Computed values

crystal  case  method  remark  result
hydroxylated monoclinic HfO2(-111), with 2.3 terminal OH and 2.3 bridging OH per nm²  reaction O-H* + ZnEt2 → O-ZnEt* + C2H6 (first ligand exchange), 1.31 nm² cell  rev-vdW-DF2//r2SCAN+rVV10  not checked against measurements  binding energy before reaction (negative if bound) -1.03 eV; reaction energy with both reactants and products at infinite separation -1.26 eV; reaction energy at the most stable site found, from separated reactants to separated products -1.53 eV; energy of the adsorbed products relative to the separated reactants, before desorption -1.56 eV; energy of desorption of the gaseous product 0.30 eV
silicon (100)-(2×1) with a single fluorine on each dimer atom  etch step (*Ge)SiF3 + HF(g) → *GeH + SiF4(g) (HF breaking the last Si-Ge back bond; once the site has reacted with 2 F2; Ge in place of two of the site's Si neighbours), periodic surface cell, 1.18 nm² in area  HSE06-D3(BJ)//r2SCAN+rVV10  not checked against measurements  initial-state adsorption energy E_ads (negative values indicate binding) -0.22 eV
YF3 (010) surface  ligand transfer F* + SiHCl(CH3)2 → Cl* + SiHF(CH3)2, which hands Cl to a top Y atom (originally bonded to 8 F), periodic surface cell, 1.66 nm² in area  RPBE//r2SCAN+rVV10  not checked against measurements  initial-state adsorption energy E_ads (negative values indicate binding) 0.32 eV; energy of the separated products relative to the separated reactants -0.02 eV; ΔE from separated reactants to adsorbed products, prior to desorption 0.19 eV; ΔE_des of the gaseous product -0.22 eV
α-cristobalite SiO2(101) with 4.9 Q3 silanols (single Si-OH) per nm²  reaction O-Hf(NEt2)3* + H2O → O-Hf(NEt2)2(OH)* + HNEt2 (co-reactant's ligand exchange; following O-H* + Hf(NEt2)4 → O-Hf(NEt2)3* + HNEt2; the grafted Hf is bonded to one O and one OH of the surface), slab model with a 1.63 nm² lateral cell  r2SCAN+rVV10  not checked against measurements  binding energy before reaction (negative if bound) -0.84 eV; reaction energy with both reactants and products at infinite separation -0.16 eV; reaction energy at the most stable site found, from separated reactants to separated products -0.59 eV; energy of the adsorbed products relative to the separated reactants, before desorption -0.89 eV; energy of desorption of the gaseous product 0.73 eV
Cl-covered Ge(001)-2×1  reaction SiH4(g) + Cl* → H* + SiH3Cl(g) (exchange with a surface group; the two bonds swap partners) at a surface Ge atom, 2.56 nm² cell  rev-vdW-DF2//r2SCAN+rVV10  not checked against measurements  binding energy before reaction (negative if bound) -0.10 eV; reaction energy with both reactants and products at infinite separation -0.17 eV; energy of the adsorbed products relative to the separated reactants, before desorption -0.26 eV; energy of desorption of the gaseous product 0.09 eV
hydroxyl-terminated α-Al2O3(0001), 15.3 bridging OH per nm²  reaction O-H* + SiMe3Cl → O-SiMe3* + HCl (first ligand exchange), slab model with a 1.37 nm² lateral cell  r2SCAN+rVV10  not checked against measurements  binding energy before reaction (negative if bound) -0.52 eV; reaction energy with both reactants and products at infinite separation 0.29 eV; reaction energy at the most stable site found, from separated reactants to separated products 0.13 eV
clean Si(001)-(2×1) surface  reaction SiHCl3(g) → SiCl3* + H* (dissociative adsorption) at neighbouring atoms of two dimers in one row (bare Ge and bare Ge), slab model with a 2.36 nm² lateral cell  RPBE//r2SCAN+rVV10  not checked against measurements  binding energy before reaction (negative if bound) 0.34 eV
β-Si3N4(0001) with 6.0 NH2 and 6.0 NH per nm²  reaction N-Hf(NH2)(NMe2)2* + NH3 → N-Hf(NH2)2(NMe2)* + HNMe2 (co-reactant's ligand exchange; following N-H* + Hf(NMe2)4 → N-Hf(NMe2)3* + HNMe2 and then N-Hf(NMe2)3* + NH3 → N-Hf(NH2)(NMe2)2* + HNMe2; the grafted Hf is bonded to one NH and one NH2 of the surface), 1.50 nm² cell  rev-vdW-DF2//r2SCAN+rVV10  not checked against measurements  binding energy before reaction (negative if bound) -0.52 eV; reaction energy with both reactants and products at infinite separation 0.26 eV; reaction energy at the most stable site found, from separated reactants to separated products 0.19 eV; energy of the adsorbed products relative to the separated reactants, before desorption -0.14 eV; energy of desorption of the gaseous product 0.40 eV
H-passivated In0.5Ga0.5P(001) with a 2×2 reconstruction  reaction H(g) + H* → H2(g) (abstraction by a radical) at a surface P atom, 1 H/dimer, cell area 1.28 nm²  HSE06-D3(BJ)//r2SCAN+rVV10  not checked against measurements; an electron probably moves on adsorption; one random arrangement of the alloy; the surface has already gained unpaired spins  binding energy before reaction (negative if bound) -0.58 eV
otherwise H-terminated 4H-SiC(000-1)  reaction H(g) + NH2* → NH* + H2(g) (abstraction by a radical) at a surface C atom, H adsorbed on a neighboring C atom, simulation cell of 0.98 nm²  RPBE//r2SCAN+rVV10  not checked against measurements  initial-state adsorption energy ΔE_ads (negative if energetically favourable) 0.01 eV; E_rxn (non-interacting reactants to non-interacting products) -0.71 eV; reaction energy ΔEr before product desorption, referenced to the separated reactants -0.72 eV; volatile by-product desorption energy 0.00 eV
AlN(0001), with OH on three in four of the top Al atoms and H2O on the rest  etch step *Al + *OH + HF(g) → *Al-F + H2O(g) (HF turning OH into H2O), 1.00 nm² cell  rev-vdW-DF2//r2SCAN+rVV10  not checked against measurements; other bonds change too; the polar slab has an unscreened field; the surface is metastable, as it has a lower form  initial-state adsorption energy E_ads (negative values indicate binding) -0.83 eV
clean Si(001)-2×1 with one P atom just underneath the site  reaction GeH4(g) → GeH3* + H* (dissociative adsorption) at the two atoms of one dimer (bare Si and bare Si), slab model with a 2.36 nm² lateral cell  rev-vdW-DF2//r2SCAN+rVV10  not checked against measurements  binding energy before reaction (negative if bound) -0.35 eV; energy of reaction, from isolated reactants to product -2.18 eV
clean Si(001)-(2×1) surface  reaction SiH4(g) → SiH3* + H* (dissociative adsorption; SiH3 goes to the Sn atom and H to the Si atom) at the two atoms of one dimer (bare Si and bare Sn), slab model with a 2.36 nm² lateral cell  HSE06-D3(BJ)//r2SCAN+rVV10  not checked against measurements  binding energy before reaction (negative if bound) -0.53 eV; energy of reaction, from isolated reactants to product -1.69 eV
clean Ge0.875Sn0.125(001)-2×1, strained to the lattice of Ge (−1.9%)  reaction GeH4(g) → GeH3* + H* (dissociative adsorption) at the two atoms of one dimer (bare Ge and bare Ge), 2.56 nm² cell  r2SCAN+rVV10  not checked against measurements; one random arrangement of the alloy  binding energy before reaction (negative if bound) -0.39 eV; energy of reaction, from isolated reactants to product -1.65 eV
H-covered Si0.75Ge0.25(001)-(2×1) under −1.0% epitaxial strain, commensurate with Si  reaction SiCl2(g) + H* → SiHCl2* (insertion in a surface bond) at a surface Si atom, slab model with a 2.36 nm² lateral cell  rev-vdW-DF2//r2SCAN+rVV10  not checked against measurements; one random arrangement of the alloy  binding energy before reaction (negative if bound) -0.55 eV; energy of reaction, from isolated reactants to product -1.72 eV
clean NiAl(110) slab  etch step HF(g) → F (on 1 Al) + H (on 1 Al and 2 Ni) (HF breaking its H-F bond), periodic surface cell, 0.92 nm² in area  RPBE//r2SCAN+rVV10  not checked against measurements  initial-state adsorption energy E_ads (negative values indicate binding) 0.04 eV; reaction energy referenced to the separated reactants -0.97 eV